Calculated properties

[HSE06] half-Heusler PtDySb, O_Sb (remark: further charges may be stable; 4f levels left out): acceptor ionization energy (0/1−) = 0.22 eV, transition level ε(0/1−) measured down from the CBM = 0.56 eV
[r2SCAN] Hf2FeCoIr2In2 [P-4m2]: number of 5d electrons per iridium atom in filled states = 8.0, Ir 5d-band center vs. EF (occupied states) = -2.96 eV, number of 5s electrons per indium atom in filled states = 1.1, In 5s-band center vs. EF (occupied states) = -6.96 eV, number of 5p electrons per indium atom in filled states = 2.5, In 5p-band center vs. EF (occupied states) = -3.54 eV
[r2SCAN+SOC] FeTiZr [Imma]: orbital magnetic moment of zirconium with spins along the b axis = -0.008 Bohr magnetons, orbital magnetic moment of titanium with spins along the b axis = -0.018 Bohr magnetons, orbital magnetic moment of iron with spins along the b axis = 0.044 Bohr magnetons, orbital moment of Zr for c-axis magnetisation = -0.011 Bohr magnetons, orbital moment of Ti for c-axis magnetisation = -0.015 Bohr magnetons, orbital moment of Fe for c-axis magnetisation = 0.044 Bohr magnetons
[r2SCAN] HgLi₂O₂ [I4/mmm]: Hg-site Vzz = -75.3 ×10²¹ V/m², EFG asymmetry (Hg) = 0.00